{"formula": "FeCoNi", "case": "(010) film, about 9 Å thick (on the ordered crystal's own axes), with Ru for the outermost Fe", "xc": "DFT (PBE)", "density of states within about 0.2 eV of the Fermi energy [states/eV per atom]": 1.350, "spin polarisation of the electronic states near the Fermi level [%]": -38.97, "maximum spin magnetic moment on a single atom [μ_B]": 2.617}
{"formula": "Pt2GeSi", "sg": "Pmn21", "xc": "PW91", "density of states within about 0.2 eV of the Fermi energy [states/eV per atom]": 0.233}
{"formula": "tetragonal Zr2Cu(001) surface", "case": "film thickness 11.0 Å", "xc": "DFT (PBEsol)", "density of states within about 0.2 eV of the Fermi energy [states/eV per atom]": 1.599}
{"formula": "SrAl4", "sg": "I4/mmm", "xc": "DFT (PBEsol)", "density of states within about 0.2 eV of the Fermi energy [states/eV per atom]": 0.256}
{"formula": "Cu2Sb", "case": "(100) film, thickness ~8 Å, Ag replacing the outermost Cu atoms", "xc": "DFT (PBE)", "density of states within about 0.2 eV of the Fermi energy [states/eV per atom]": 0.404}
{"formula": "PbGaIr2(11-20) surface", "sg": "No. 187", "case": "film thickness 7.9 Å", "xc": "PW91", "density of states within about 0.2 eV of the Fermi energy [states/eV per atom]": 0.854}
{"formula": "NbTaC2", "sg": "No. 166", "xc": "DFT (r2SCAN)", "density of states within about 0.2 eV of the Fermi energy [states/eV per atom]": 0.327, "average v_F [10⁵ m/s]": 7.535}
{"formula": "MoSi2-type Au2Al", "sg": "I4/mmm", "case": "(001) surface, 8.8 Å film", "xc": "DFT (PBE)", "density of states within about 0.2 eV of the Fermi energy [states/eV per atom]": 0.311}
{"formula": "Mo6C5", "sg": "C2/m", "case": "(110) surface, 8.9 Å film", "xc": "DFT (PBE)", "density of states within about 0.2 eV of the Fermi energy [states/eV per atom]": 0.478}
{"formula": "alpha-Sn", "sg": "No. 227", "xc": "DFT (LDA)", "remark": "doubtful", "density of states within about 0.2 eV of the Fermi energy [states/eV per atom]": 0.095}
{"formula": "AlCuAg", "sg": "No. 44", "xc": "DFT (PBEsol)", "density of states within about 0.2 eV of the Fermi energy [states/eV per atom]": 0.223, "average v_F [10⁵ m/s]": 10.95}
{"formula": "MoWN2(11-20) surface", "sg": "No. 156", "case": "film thickness 8.7 Å", "xc": "DFT (PBEsol)", "density of states within about 0.2 eV of the Fermi energy [states/eV per atom]": 0.554}
{"formula": "MoWSi4", "sg": "P4/nmm", "case": "(100) surface, 8.1 Å film", "xc": "DFT (PBE)", "density of states within about 0.2 eV of the Fermi energy [states/eV per atom]": 0.575}
{"formula": "CuAu-type BiNa(110) surface", "case": "film thickness 7.3 Å", "xc": "DFT (PBE)", "density of states within about 0.2 eV of the Fermi energy [states/eV per atom]": 0.925}
{"formula": "Nb6AsP5(010) surface", "sg": "No. 44", "case": "film thickness 15.1 Å", "xc": "DFT (r2SCAN)", "density of states within about 0.2 eV of the Fermi energy [states/eV per atom]": 0.386}
{"formula": "PdPt3", "sg": "Pm-3m", "case": "(111) surface, 9.1 Å film", "xc": "DFT (PBE)", "density of states within about 0.2 eV of the Fermi energy [states/eV per atom]": 2.009}